Calculated properties

Task: estimate the rev-vdW-DF2//r2SCAN+rVV10 result for the ligand transfer O* + SiF4 → O-SiF3* + F*, which hands F to a top Zr atom (originally bonded to 6 O) on adsorbate-free m-ZrO2(-111) (periodic surface cell, 1.33 nm² in area) (remark: not checked against measurements; a higher saddle may lie on the way; the saddle covers only a later part of the step; the saddle covers only part of the step).
Answer: energy barrier for the back reaction 0.26 eV

Q: What does r2SCAN give for a Ga dangling bond with two Sb and one O back-bond near the Al2O3/Ga-terminated GaSb(001) interface (0.2 Å into the GaSb from interface 1, the upper cation-terminated (001) face of GaSb against Al2O3, total charge 0, reaction: Ga• + H2O → Ga-OH + H) (remark: one path at one site in one model; more than one step, with one saddle converged; the released atom ends up bonded, not free; the products have a lower arrangement; not checked against measurements)?
A: The barrier height for the reverse reaction is 0.86 eV.

Task: estimate the r2SCAN result for a Si dangling bond back-bonded to two O atoms and one Si atom near the SiO2/Si0.75Ge0.25(110) interface (Si0.75Ge0.25 strained to Si) (1.4 Å into the amorphous SiO2 from interface 1, total charge 0, reaction: Si-F + H2O → Si-OH + HF) (remark: one path at one site in one model; an end point may not be fully relaxed; more than one step, with one saddle converged; not checked against measurements).
Answer: barrier height for the reverse reaction 0.95 eV

Q: What does HISS give for a Si DB backed by three Si atoms near the Si(001)/HfSiO4 interface (0.6 Å into the Si from interface 1, the upper (001) face of Si against HfSiO4, total charge +1, reaction: Si-H → bare Si + H in a nearby bond) (remark: one path at one site in one model; the same calculation in HSE06 missed its lab check)?
A: The barrier height for the reverse reaction is 1.09 eV.

Task: estimate the r2SCAN+rVV10 result for the reaction AsH* → As* + H* (decomposition of an adsorbed fragment; the group's H moves to a surface Si atom that is two bonds from its site) bridging the two atoms of one dimer (Si and Si) on otherwise clean Si(001)-(2×1) surface (slab model with a 2.36 nm² lateral cell) (remark: this method missed its lab check on barriers; a spin crossing wasn't calculated; its electronic state is in doubt; the path was followed in a higher electronic state).
Answer: activation energy for the back reaction 0.90 eV

Task: estimate the ωB97M-V//r2SCAN+rVV10 result for the reaction O-GaEt2* + O3 → O-GaEt(OOOEt)* (oxidant's insertion; following O-H* + GaEt3 → O-GaEt2* + C2H6; the grafted Ga is bonded to one O and one OH of the surface) on OH-terminated α-cristobalite SiO2(101), 4.9 single SiOH/nm² (slab model with a 1.63 nm² lateral cell) (remark: not checked against measurements; a barrierless path may exist; a higher saddle may lie on the way; one determinant describes ozone poorly; the saddle covers only a later part of the step; the saddle covers only part of the step).
Answer: activation energy for the back reaction 2.60 eV

Task: estimate the ωB97M-V//r2SCAN+rVV10 result for the reaction Hf(NMe2)4 → Hf(NMe2)3* + NMe2* (dissociative adsorption) on monoclinic-phase HfO2(-111) with no adsorbates (slab model with a 1.31 nm² lateral cell) (remark: r2SCAN+rVV10 missed its lab check on barriers; a higher saddle may lie on the way; other bonds change too; the saddle covers only a later part of the step; the saddle covers only part of the step).
Answer: activation energy for the back reaction 0.27 eV

Task: estimate the r2SCAN+rVV10 result for vacant O site near the boundary between non-crystalline La2O3 and non-crystalline HfO2 (0.5 Å into the amorphous HfO2 from interface 1, total charge 0, reaction: the O vacancy + H2 → 2 H on its cations) (remark: one path at one site in one model; may include a change elsewhere in the stack; a lower spin state wasn't relaxed; not checked against measurements).
Answer: barrier height for the reverse reaction 3.39 eV